Computed values

•Si≡N3 defect near the interface of Si3N4 on polar-face GaN, 1.0 Å into the amorphous Si3N4 from interface 2, the N face, (000-1), of GaN against Si3N4, total charge 0, reaction: Si• + HF → Si-F + H by DFT-r2SCAN (remark: one path at one site in one model; the released atom ends up bonded, not free; the top is that of the reactants' approach, before the bond breaks; not checked against measurements) -> E_TS − E(DB⁰) − E(HF, gas) -0.04 eV